DFT results

Crystal  Space group  System  Functional  Remark  Result  experiment
magnesium rhodium hydride MgRh₃H  Pm-3m  element: H  r²SCAN  -  energy above hull (E_hull) of the H-free host framework 71 meV/atom  -
yttrium ruthenium oxide YRu₂O₆  P-31m  double counting: following, kelvin: 600  PBEsol+DMFT at 600 K, paramagnetic  -  paramagnetic DMFT band gap 0.0 eV; DMFT mass enhancement 1/Z 4.0; DMFT electronic specific heat coefficient per formula unit 139.7 mJ/(mol K²); largest PM-state long-lived site magnetic moment along one axis calculated with DMFT 1.9 μ_B; largest equal-time local moment ⟨m_z²⟩^(1/2) from dynamical mean-field theory (DMFT) 2.30 μ_B  -
potassium tetrachloroborate (KBCl₄)  Pmn2₁  -  GGA-PBE  -  heat of formation -1.37 eV/atom  -
BaCuSF  P4/nmm  -  r²SCANh  -  calculated E_g (direct) 2.60 eV; mass per unit volume 5.51 g/cm³  band gap 3.2 eV (P4/nmm, 298 K, bulk, undoped)
Cs2RhH5  P4/mmm  -  r²SCAN  -  mass per unit volume 3.86 g/cm³; E_coh per atom 2.59 eV/atom  -
zirconium iridium aluminum boride Zr₂Ir₅AlB₂  P4/mbm  -  GGA-PBE  -  calculated E_gap 0.00 eV  -
MgAl2Se4  I-4  -  GGA-PBE  -  heat of formation -0.99 eV/atom  -
potassium hexafluororuthenate(V) (KRuF₆)  R-3m  -  r²SCAN+rVV10  -  atomic volume 14.3 Å^3/atom  -
PrBi2O4Cl  P4/mmm  -  HSE  4f levels left out  calculated E_gap 2.18 eV  -
terbium metaborate (TbB₃O₆)  P2₁  -  GGA-PBE  -  mass per unit volume 5.50 g/cm³  -
Rb₂LiFeMo₃O₁₂  Pnma  -  r²SCAN+U  -  atomic volume 16.0 Å^3/atom  -
lead(II) sulfide (PbS)  P6₃/mmc  -  HSE  -  calculated E_g (direct) 0.50 eV  PbS (rocksalt, Fm-3m): smallest direct gap 0.41 eV (300 K)
tantalum cobalt boride TaCoB  Pnma  -  GGA-PBE  -  B_0 284 GPa  -
NiRuOF7  C2/m  -  r²SCAN+U  -  heat of formation -1.87 eV/atom  -
thorium platinum antimonide Th₃Pt₃Sb₄  I-43d  gap: HSE06, wavelength: 589, thickness: 500  r²SCAN+rVV10 with independent particles and HSE06's gap  -  ε_∞ (IPA) 19.50  -
tantalum ruthenium boride TaRuB  Pmma  -  r²SCAN  -  heat of formation -0.67 eV/atom  -